Nb3GeC2 [P63/mmc, hexagonal] / DFT (r2SCAN) / bulk modulus B_0 226 GPa
Na6TiO4(O2)2 [P21/m, monoclinic] / DFT (r2SCAN) / bulk modulus B_0 36 GPa